Computed values

| formula | symmetry | system | theory | remark | result |
|---|---|---|---|---|---|
| ZrSSe | P63mc | Te substituting for S, 1 in 8 | PET-OMat-S+D3(BJ) (machine-learned potential) | - | substitution energy E_sub 1.31 eV |
| K4CdBi2 | R-3m | (11-20) surface, 6.1 Å film | LDA | doubtful: it includes the strain energy of another functional's geometry | γ_surf 0.22 J/m2 |
| SnHfS2 | R-3m | neutral Sn-site vacancy, periodic cell with 36 atoms | AM05 | - | DOS within ~0.4 eV of EF 0.399 states/eV per atom |
| ZnNaRbS2 | C2/c | - | HSE06 | - | theoretical largest Eg near the Fermi energy 3.409 eV; theoretical electronic gap between occupied and empty levels 3.409 eV |
| Al5InN3P3 | P3m1 | neutral P-site vacancy (next to 1 Al and 3 In), 48-site supercell, all Δμ = 0 relative to the elemental phases | r2SCAN+D3(BJ)+SOC | - | E_form -0.60 eV |
| MgCdZn6O8 | P3m1 | neutral O vacancy (site 3 of 4), 32-atom cell, from the pure elements | PBEsol | - | E_form 4.40 eV |
| (11-20) TiMgN2 surface | R-3m | film thickness 10.5 Å | HISS | - | theoretical bandgap energy 2.13 eV |
| (100) Ag2TeS surface | Cmc2_1 | film thickness 8.9 Å | SG4 | - | ionization energy 4.76 eV |
| V2NbTa3C6 | P3m1 | neutral C-site vacancy (site 6 of 6), periodic cell with 48 atoms | HSE06 | - | DOS within ~0.4 eV of EF 0.293 states/eV per atom |
| rubidium tin trichloride (RbSnCl3) | P2_1/m | (100) facet, film thickness 16.5 Å | HSE06 | - | ionization energy 6.42 eV |
| (001) CuPt3Mn surface | Cmcm | film thickness 3.9 Å | HSE06 | not the ground state | workfunction 4.99 eV |
| (10-10) RhMg2Si surface | P6_3/mmc | film thickness 7.2 Å | PBEsol | - | DOS within ~0.2 eV of EF 0.507 states/eV per atom |